Q: What does HSEsol give for the As_Sn defect (next to 6 Nb and 6 Sn) in Nb₃TiC₂Sn₂ (space group P3m1) (1 of 8 replaced)?
A: The density of states within about 0.4 eV of the Fermi level is 0.353 states/eV per atom.

Task: estimate the LDA result for the In_Sn defect in NbSnS₂Se₂ (space group P3̄m1) (1 of 4 replaced).
Answer: density of states within about 0.4 eV of the Fermi level 0.426 states/eV per atom

Q: What does PBEsol give for the Cd_Au defect in Y₂Au (space group Pnma) (1 of 8 replaced)?
A: The density of states within about 0.4 eV of the Fermi level is 0.846 states/eV per atom.

Task: estimate the MS-B86bl result for Pt₃Ge (space group I4/mcm).
Answer: density of states within about 0.4 eV of the Fermi level 0.388 states/eV per atom

Q: What does HSE12s give for Ti₃Ta₂NbRu₆ (space group P4mm)?
A: The density of states within about 0.4 eV of the Fermi level is 0.635 states/eV per atom.

Task: estimate the HSE06 result for Ti₃Ir₂NiInAl₂ (space group Amm2).
Answer: density of states within about 0.4 eV of the Fermi level 0.157 states/eV per atom

Q: What does PBEsol give for the V_Y⁰ defect in YScIn₂N₄ (space group Cmmm) (32-atom simulation cell)?
A: The density of states within about 0.4 eV of the Fermi level is 0.460 states/eV per atom.

Task: estimate the vdW-DF3-opt1 result for YGa₆ (space group P4/nbm).
Answer: density of states within about 0.4 eV of the Fermi level 0.209 states/eV per atom